First-principles data

r2SCAN predicts that TiGe2 on CdZnTe2(110) has a specific interfacial energy of 1.01 J/m2.

r2SCAN predicts that ZrGe on SiGe(001) has a specific interfacial energy of 1.34 J/m2.

r2SCAN gives a thallium/germanium(111) Schottky junction a specific interfacial energy of 0.563 J/m2.

r2SCAN predicts that an yttrium monosilicide/aluminum phosphide (110) Schottky junction has a specific interfacial energy of -0.340 J/m2.

r2SCAN gives a cobalt disilicide/aluminum antimonide (001) Schottky junction a specific interfacial energy of 1.55 J/m2.

r2SCAN gives a zirconium/zinc selenide (001) Schottky junction a specific interfacial energy of -0.797 J/m2.

r2SCAN predicts that a holmium/indium arsenide (110) Schottky junction has a specific interfacial energy of -3.38 J/m2.

r2SCAN gives a hafnium digermanide/aluminum arsenide (001) Schottky junction a specific interfacial energy of 0.0164 J/m2.

r2SCAN gives a nickel germanide/cadmium selenide (0001) Schottky junction a specific interfacial energy of 1.17 J/m2.

r2SCAN gives a platinum silicide/zinc sulfide (001) Schottky junction a specific interfacial energy of 1.03 J/m2.

r2SCAN gives a platinum/AlGaSb2(110) Schottky junction a specific interfacial energy of -2.21 J/m2.

r2SCAN predicts that a titanium digermanide/gallium arsenide (001) Schottky junction has a specific interfacial energy of 0.863 J/m2.

r2SCAN predicts that TiGe2 on AlGaAs2(001) has a specific interfacial energy of 0.897 J/m2.

r2SCAN predicts that Lu3Si5 on AlGaAs2(001) has a specific interfacial energy of 0.326 J/m2.

r2SCAN predicts that Gd on GaSb(001) has a specific interfacial energy of -2.78 J/m2.

r2SCAN predicts that an Y5Ge3/germanium(001) Schottky junction has a specific interfacial energy of 0.210 J/m2.

r2SCAN predicts that Al on GaSb(110) has a specific interfacial energy of 0.906 J/m2.

r2SCAN predicts that a Pt2Ge/gallium arsenide (001) Schottky junction has a specific interfacial energy of 0.561 J/m2.

r2SCAN predicts that YAs on InGaP2(001) has a specific interfacial energy of -0.422 J/m2.

r2SCAN predicts that a bismuth/CdZnTe2(001) Schottky junction has a specific interfacial energy of 0.510 J/m2.

r2SCAN gives a rhenium/SiGe(110) Schottky junction a specific interfacial energy of 1.07 J/m2.

r2SCAN gives a cobalt disilicide/In2AsP(110) Schottky junction a specific interfacial energy of 1.38 J/m2.

r2SCAN predicts that a scandium/gallium phosphide (001) Schottky junction has a specific interfacial energy of -2.97 J/m2.

r2SCAN predicts that a Sc3Si5/CdZnTe2(110) Schottky junction has a specific interfacial energy of 0.304 J/m2.